Computed values

Task: estimate the HISS result for a Ge dangling bond (backed by two Ge and one O) with added SH near the interface of HfO2 on Ge(001) (0.3 Å into the Ge from interface 2, the lower (001) face of Ge against HfO2) (remark: one site in one model; a lower structure may be missing; the passivant also bonds to other atoms; a nearby site is lower; a lower state of another sort isn't counted; the same calculation in HSE06 missed its lab check).
Answer: thermodynamic transition level ε(+2/0) relative to the Ge valence band maximum 0.22 eV